{"formula": "Na2MgH4", "sg": "I4/mmm", "xc": "MACE-MPA-0 (machine-learned potential)", "incompressibility [GPa]": 39}
{"formula": "Cr3Pt5", "sg": "P4/mmm", "case": "in the unit cell of V3Pt5", "xc": "DFT (r2SCAN)", "incompressibility [GPa]": 227}
{"formula": "VWAs2", "sg": "Pmc21", "xc": "MACE-MPA-0 (machine-learned potential)", "incompressibility [GPa]": 170}
{"formula": "C42F28", "sg": "P-1", "xc": "rVV10", "incompressibility [GPa]": 13}
{"formula": "ω-Mo", "xc": "EAM (force field)", "remark": "doubtful: it relaxed to a cell whose proportions differ from the given one's by over 8%", "incompressibility [GPa]": 142, "experiment": "Mo (Im-3m): bulk modulus 261 GPa (293 K)"}
{"formula": "C5H10N2Se2", "sg": "C2/c", "xc": "rVV10", "incompressibility [GPa]": 15}
{"formula": "Cu5Pt3", "sg": "P4/mmm", "xc": "SevenNet-l3i5 (machine-learned potential)", "incompressibility [GPa]": 172}
{"formula": "Ni9PdSn2", "sg": "P4/mmm", "xc": "MACE-MPA-0 (machine-learned potential)", "incompressibility [GPa]": 173}
{"formula": "ScBiS3", "sg": "R3c", "xc": "PET-OMAD-S (machine-learned potential)", "incompressibility [GPa]": 64}
{"formula": "LiGa2PSe2", "sg": "I-4m2", "xc": "DFT-PBEsol", "incompressibility [GPa]": 50}
{"formula": "Cd3Be2Se4Te", "sg": "R3m", "xc": "PET-OMAD-S+D3(BJ) (machine-learned potential)", "incompressibility [GPa]": 57}
{"formula": "MgSnN2", "sg": "R-3m", "xc": "SevenNet-0 (machine-learned potential)", "incompressibility [GPa]": 189}
{"formula": "Ti5NbC3", "sg": "P31m", "xc": "PET-OMAD-S (machine-learned potential)", "incompressibility [GPa]": 143}
{"formula": "V2Al", "sg": "Fmmm", "xc": "DFT (r2SCAN)", "incompressibility [GPa]": 167}
{"formula": "FePt4AgGa2", "sg": "P4/mmm", "xc": "MACE-MPA-0 (machine-learned potential)", "remark": "not the ground state", "incompressibility [GPa]": 168}
{"formula": "HfPdAu", "sg": "I4mm", "xc": "hybrid DFT (HSE06)", "incompressibility [GPa]": 172}
{"formula": "VNi", "sg": "P4/mmm", "xc": "HISS", "incompressibility [GPa]": 239}
{"formula": "HfTiNi2Si2", "sg": "R3m", "xc": "DFT-PBEsol", "incompressibility [GPa]": 169}
{"formula": "Lu3NiGa2Al3", "sg": "P-62m", "xc": "SevenNet-l3i5 (machine-learned potential)", "incompressibility [GPa]": 88}
{"formula": "MnFe5", "sg": "Amm2", "xc": "PET-OMat-S (machine-learned potential)", "incompressibility [GPa]": 213}
{"formula": "ZnSnO3", "sg": "R32", "case": "in the unit cell of ZnPbO3", "xc": "SevenNet-l3i5 (machine-learned potential)", "incompressibility [GPa]": 93}
{"formula": "Co3In2", "sg": "P-3m1", "xc": "DFT (r2SCAN)", "incompressibility [GPa]": 111}
{"formula": "LaCoGa5", "sg": "P4/mmm", "xc": "MACE-MPA-0 (machine-learned potential)", "incompressibility [GPa]": 74}
{"formula": "HfV3Al2C2", "sg": "P3m1", "xc": "PET-OMAD-S (machine-learned potential)", "incompressibility [GPa]": 156}
{"formula": "AgCd2AlS4", "sg": "I-42m", "xc": "DFT (r2SCAN)", "incompressibility [GPa]": 65}
{"formula": "Ti2NiAl3", "sg": "R-3m", "xc": "DFT (r2SCAN)", "incompressibility [GPa]": 139}
{"formula": "WZrSiGe3", "sg": "C2", "xc": "PET-OMat-S (machine-learned potential)", "incompressibility [GPa]": 137}
{"formula": "Rb2Sn2PBi", "sg": "P3m1", "xc": "SevenNet-l3i5 (machine-learned potential)", "incompressibility [GPa]": 16}
{"formula": "Al8P5As3", "sg": "Amm2", "xc": "PET-OMat-S (machine-learned potential)", "incompressibility [GPa]": 76}
{"formula": "Sc5Ta4S", "sg": "I4/mmm", "xc": "DFT (r2SCAN)", "incompressibility [GPa]": 93}
{"formula": "Sc6MnGeN", "sg": "F-43m", "xc": "PET-OMat-S (machine-learned potential)", "incompressibility [GPa]": 81}
{"formula": "WMo", "sg": "Fd-3m", "xc": "DFT-PBEsol", "incompressibility [GPa]": 302}